Within r2SCAN+rVV10 with HSE06 band edges, VRh3 (110) (Pm-3m) deposited on Cu3NbS4 (110) (P-43m) (remark: this method failed a lab check: a barrier's change between two metals on one substrate) is found to have a barrier height ΦBn of 1.27 eV and a barrier height ΦBp of 1.31 eV.
Within r2SCAN+rVV10, the Bi2O2Se (112) (I4/mmm)/Ba2HfS4 (110) (I4/mmm) interface is found to have an interfacial work of separation of 0.44 J m-2, a smallest cross-interface atomic separation of 2.79 angstrom and an interface dipole barrier of -0.88 eV.
Ru(0001) on LaAlO3(11−20) (rhombohedral perovskite structure) was studied in r2SCAN+rVV10, where its metal–substrate distance equals 1.89 angstrom.
Pm-3m Ni3Ge(111) on P-3m1 ZrSe2(0001) was studied in r2SCAN+rVV10 (remark: this method failed a lab check: work of separation), where its interfacial work of separation equals 0.96 J m-2.
Within r2SCAN+rVV10, the Ni3P (100) (I-4)/Co2Al9 (001) (P21/c) interface is found to have an interfacial work of separation of 3.58 J m-2, a smallest cross-interface atomic separation of 2.18 angstrom and a work function difference (film minus the substrate) of 0.34 eV.
Within HSE06+SOC, the interface of InAlAs (12.5% In) with Al0.375Ga0.625As0.9375Sb0.0625 on a (110) GaAs substrate is found to have a conduction-band offset (second layer minus the first layer) of 0.184 eV, a valence-band offset (first layer minus the second layer) of -0.333 eV, a theoretical energy gap of the first layer of 1.813 eV and a theoretical energy gap of the second layer of 1.664 eV.
Within r2SCAN+rVV10, the IrF3 (01-12) (R-3c)/B6O (01-12) (R-3m) interface is found to have an interfacial work of separation of 2.91 J m-2, a smallest cross-interface atomic separation of 1.43 angstrom and an interface dipole barrier of 1.38 eV.
Within r2SCAN+rVV10, P4/mmm Sr2Nb5O9(001) on Imma Zn2SnO4(010) [spinel (110)] (remark: this method failed a lab check: work of separation) is found to have an interfacial work of separation of 2.34 J m-2.
a crystalline Ta3Ir electrode on a-HfSiO4, with 4.5 interfacial O atoms per nm² was studied in r²SCAN (remark: a learned potential made the glass), where its workfunction of the detached gate metal equals 4.739 eV and its ideal work of separation with unrelaxed surfaces equals 1.933 J m-2.
Te_Si at the Sc3Si5(11-20)/Si(001) interface (1.12×10¹⁴ cm⁻²) was studied in HSE06 (remark: a lone dopant may differ; an idealized interface; the same calculation in r2SCAN failed its lab check), where its energy on the substitutional site in the interior of Si relative to the main interface site equals 2.53 eV, its relative energy (Si site in the 3rd Si atomic layer vs. main interface site) equals 2.46 eV, its ΔE vs. main interface site (Si site, 3rd atomic layer of Sc3Si5) equals 0.00 eV and its energy at the Si site in bulk Sc3Si5 relative to the main interface site equals 0.39 eV.
Within r2SCAN+rVV10 with HSE06 band edges, InN (10-10) (P63mc)/ZnGeN2 (010) (Pna21) is found to have a valence-band offset (film minus the substrate) of 0.42 eV and a conduction-band offset (film minus the substrate) of -2.16 eV.
Within r2SCAN+rVV10, the BaAg2 (011) (Imma)/La2SiO5 (10-1) (P21/c) interface (remark: this method failed a lab check: work of separation) is found to have an interfacial work of separation of 0.84 J m-2.
Within r2SCAN+rVV10 with HSE06 band edges, P-3m1 HfS2(0001) on Fm-3m K2Pt(111) is found to have a valence-band offset (film minus the substrate) of -1.09 eV and a conduction-band offset (film minus the substrate) of -1.07 eV.
Within r2SCAN+rVV10, Ni (001) on a La-terminated La2SiO5 (010) substrate is found to have a metal–substrate distance of 1.69 angstrom.
Pb (110) (Fm-3m) deposited on InGaAs2 (100) (P-4m2) [zincblende (110)] was studied in r2SCAN+rVV10 with HSE06 band edges (remark: this method failed a lab check: a barrier's change between two metals on one substrate), where its barrier height ΦBn equals 0.24 eV and its barrier height ΦBp equals 0.32 eV.
Within r2SCAN+rVV10, the Ta (100)/1L-HfSe2 junction is found to have a work of separation without relaxation of 2.194 J m-2, an interlayer spacing at the contact of 1.811 angstrom, a work function Φ of the contact of 3.982 eV and a ΔE_vac on adding the sheet of 1.039 eV.